Fe(Sn0.75Zr0.25)2 (space group I4/mcm), random alloy by DFT (r2SCAN) → alloy mixing energy E_mix -106.3 meV per atom, Ω (regular solution model) -0.851 eV per shared site, ρ_calc 8.11 g/cc, unit-cell volume increase over the Vegard value -0.4 %